Simulation summary

crystal, symmetry, theory, result
Ni2Al2Se5, P-3m1, r²SCAN+rVV10, electron mass (in the ab plane) 1.2 m_e; electron mass (along c) 35 m_e
Ag7S2ClF2, Imm2, r2SCAN, electron mass (along c) 0.26 m_e; electron mass (along a) 0.28 m_e; electron mass (along b) 0.74 m_e
Cs2HgPdF6, I4/mmm, r2SCAN, electron mass (in the ab plane) 1.7 m_e; electron mass (along c) 1.9 m_e
ZnPtF6, P-31c, r2SCAN, electron mass (in the ab plane) 2.3 m_e; electron mass (along c) 1.3 m_e
Ca3(BO3)P, P63/mmc, r2SCAN, electron mass (in the ab plane) 0.76 m_e; electron mass (along c) 2.3 m_e
SrBi2IrO6, P21/c, r2SCAN, electron mass (along b) 3.9 m_e; electron mass (at 10° from c) 11 m_e; electron mass (at 10° from the normal to the bc plane) 27 m_e
La2Ti3O9, P21, r2SCAN, electron mass (along b) 0.85 m_e
RbIn3Cr2O8(OH)6, R-3m, r2SCAN, electron mass (in the ab plane) 9.9 m_e; electron mass (along c) 6.2 m_e